[G₀W₀@r2SCAN + r2SCAN+rVV10 relaxation energies] tetragonal ordered Mg0.5Zn0.5Se in P-4m2, Ti_i, atomically ordered alloy (remark: a lower state may be missing; less sure for a partly filled d or f shell; a charge may not be stable; an unsure finite-size correction; the host's gap may be too narrow; not converged with the cell's size; not checked against measurements): transition level above valence band (+4/+3) = 0.56 eV